Calculated properties

compound	symmetry	theory	average volume per atom [A^3/atom]
CsIn2AsS2	P-4m2	r2SCAN+rVV10	29.0